{"compound": "F-covered bixbyite Y2O3(111) with 3.1 F atoms per nm²", "system": "ligand transfer F* + TiCl4 → Cl* + TiFCl3, which hands Cl to a top Y atom (originally bonded to 3 O and 3 F), cell area 1.94 nm²", "method": "rev-vdW-DF2//r2SCAN+rVV10", "remark": "not checked against measurements; the ligand ends on another atom", "reaction energy (from the separated reactants to the separated products) [eV]": -0.54}